{"compound": "zinc-blende GaAs", "space_group": "F-43m", "system": "antisite Ga on the As sublattice neighboring antisite Ga on the As sublattice, charge 0, spin 1, about Cs symmetry, nucleus: As with 4 Ga at 2.45 to 2.48 Å, 3.92 Å from the atom with the most spin, mean of 2 alike", "method": "HSE06", "remark": "the ground state is unsure; the isotropic part lacks core polarization; in a test radical the isotropic part was over 25% off the all-electron value", "principal ⁷⁵As hyperfine value (smallest in size) [MHz]": 12.5, "principal ⁷⁵As hyperfine value (middle in size) [MHz]": 13.0, "principal ⁷⁵As hyperfine value (largest in size) [MHz]": 33.7}